## adsorbate-free (0001) surface of the α polymorph of Al₂O₃, band of the rock of CH3 bonded to Si (mixed with the antisymmetric Si-C stretch of CH3 bonded to Si; the 3rd highest in wavenumber of 4 such; one mode per cell) at the reacting site after the step SiMe3Cl → SiMe3* + Cl*, cell covering 1.4 square nanometres
DFT-PBEsol results
remark: such values missed their lab check in r2SCAN+rVV10; other bonds also changed, which the equation doesn't show; the product may have lower forms
harm. freq.: 721 1/cm